First-principles data

Within r²SCAN+rVV10, bromine at the tellurium position (next to 6 Bi) in a sheet of Bi2GeTe4 (biaxial strain ε_∥ = +3%, Br doping level 6.25%) (remark: doubtful: the moment doesn't fit the electron count, so bands are partly filled on this k-mesh) is found to have a theoretical gap between filled and empty levels of 0.000 eV.
Within PBEsol+D3(BJ), a neutral aluminum-on-phosphorus antisite in trigonal Al2As2GaP [P3m1] (24-site supercell) is found to have a theoretical gap between filled and empty levels of 0.000 eV.